Calculated properties

According to r²SCAN, titanium disilicide (space group Fddd, No. 70) (C54 structure, axes b < a < c, in compression along [001], other stresses relaxed) has a Ti-Si bond length (most elongated or least shortened bond) under a compressive strain of 0% of 2.740 angstrom, a Ti-Si bond length (most elongated or least shortened bond) under a compressive strain of 0.8% of 2.745 angstrom, a Ti-Si bond length (most elongated or least shortened bond) under a compressive strain of 2% of 2.754 angstrom, a Ti-Si bond length (most elongated or least shortened bond) under a compressive strain of 4% of 2.770 angstrom, a Ti-Si bond length (most elongated or least shortened bond) under a compressive strain of 6% of 2.793 angstrom and a Ti-Si bond length (most elongated or least shortened bond) under a compressive strain of 8% of 2.817 angstrom.
According to r²SCAN, a carbon atom occupying an oxygen lattice site in monoclinic gallium sesquioxide (charge +4, at a 4-fold site of Ga and a 3-fold site of O, C1 symmetry, local vibrational mode: the 2nd highest of 3 found about its light atoms) (remark: its lab check passed, but had no case like this; further local modes may be missing) has a ¹²C→¹³C isotope shift of the harmonic frequency for the defect's C atom of -41.0 1/cm and a ¹⁶O → ¹⁸O isotope shift of the harmonic frequency for an O atom 1.30 Å from the defect C atom of -11.4 1/cm.
According to r2SCAN+rVV10, a parallel bilayer of WS2 midway between AbA BcB and AbA CaC stacking (sites lettered from the bottom, anions in capitals) (remark: not checked against measurements) has an energy relative to AbA BcB stacking of 13.79 meV per unit cell and an interlayer gap Δz between the interfacial atomic planes of 3.241 angstrom.
At the ωB97X-D3(BJ) level, gaseous SiMe3(SMe)⁺ (doublet, cation of: (methanethiolato)trimethylsilane) shows a Si partial atomic charge (Hirshfeld) of 0.43 e, a Hirshfeld charge q(CH3) of each methyl ligand of 0.01 e, a Hirshfeld charge on the methanethiolato ligand of 0.53 e, a Hirshfeld spin density on Si of 0.03, a Hirshfeld spin on each CH₃ ligand of 0.03 and a Hirshfeld spin population on the methanethiolato ligand of 0.93.